DFT results

At the PBEsol level, an Ir_Ta center in rock-salt TaC (remark: not checked against measurements) shows a relaxation volume of -0.9 Å^3, a dE_f/dε for biaxial strain in the (001) plane, tension positive of 31 meV/% and a slope of defect formation energy vs. axial tensile strain, uniaxial stress in the [100] direction of 13 meV/%. At the optB88-vdW//rev-vdW-DF2 level, the reaction Ir(MeCp)(cod)* + O* → Ir(MeCp)* + cyclo[CH(O)CH2CH2CHCHCH2CH2CH]* on Ir(100) (cod: 1,5-cyclooctadiene) (remark: this method puts whole depositions too far uphill) shows a reaction energy for separately adsorbed reactants and products of -2.86 eV. According to rev-vdW-DF2, SiH3N(CH3)2 adsorbed on Si-terminated CoSi2(111) precovered with 3.4 acac per nm² (1.49 nm² cell, acac: acetylacetonate) (remark: this method missed its lab check on clean surfaces; the surface itself rearranges; the layer rearranges into a lower form than its reference; an adsorbed state may be short-lived; it may split as it lands; the layer has a lower arrangement that the search missed; the clean surface's cell may differ in width; it binds differently on the clean surface) has a ΔΔE_ads vs. clean surface (positive = weaker binding) of 0.68 eV. According to r²SCAN+rVV10 + harmonic transition-state theory on rescaled rev-vdW-DF2 geometries and vibrations, inward diffusion of B on Mo/Si-terminated MoSi2 (110) (tetragonal) (1.9 B atoms/nm², from its most stable site up to 2.15 Å deep to that 2.15 to 4.3 Å deep) (remark: not checked against measurements; metastable, as a structure with a displaced host atom lies lower; the saddle leads to a state with a displaced host atom) has a log₁₀[k(200 °C)/s⁻¹] of -9.0, a log₁₀[k(300 °C)/s⁻¹] of -5.2 and a log₁₀[k(400 °C)/s⁻¹] of -2.4. According to ωB97M-V/SMD//B3LYP-D4, the second transition state of Ti-O bond breaking during aqueous etching of TiO2 with H3PO4 (modeled by the Ti(OH)2F-OTi(OH)3 cluster) (3 further explicit waters, etchant at 1 mol/L, a path on which the metal first binds the new group; at this point: 2 H transfers) has a Ti(central)–O(leaving) Wiberg index of 0.44, a charge of the central Ti in Knizia's intrinsic atomic orbital scheme of 1.43 e and a leaving-oxygen IAO charge of -0.76 e. At the PBE0-D3(BJ)//ωB97X-D3(BJ) level, the gas-phase dissociative ionization e⁻ + NbCl5(NCMe) → NbCl4(NCMe)⁺ + Cl + 2 e⁻ (NCMe: acetonitrile) (remark: not checked against measurements) shows a 0 K thermochemical limit for the reaction of 9.88 eV. At the r²SCAN+rVV10 level, a Si atom (in C6H16NSi; bonded to 2 H and N, and to O of the surface) of reacted SiH3(NiPr2) (split into C6H16NSi (on O) and H (on Zn)) on ZnO(0001) (wurtzite, hydroxylated, 5.6 bridging OH/nm²) (coverage 0.92 per nm²) (remark: the slab has an unscreened polarization field; other products may be lower) shows a shortest Si–H bond length of 1.49 Å, a longest Si–H bond length of 1.55 Å, a bond distance R(Si–N) of 1.73 Å, a silicon–oxygen bond distance to the surface of 1.60 Å and a vertical position with respect to the top non-H surface atom prior to adsorption of 1.4 Å. At the DD-r²SCAN level, V_O-Ga_Al in alpha-Al2O3 (in its lowest form at each charge) (remark: the supercell may bias an open shell's anisotropy; not checked against measurements) shows a lowest principal value of the elastic dipole tensor for q = -1, EF = E_VBM (positive = expansive) of 4.0 eV, a median eigenvalue of Pij for q = -1 and EF = Ev (positive = lattice expansion) of 7.1 eV and a highest elastic dipole principal value for the defect with charge -1, Fermi level at the top of the valence band (expansion positive) of 19.2 eV.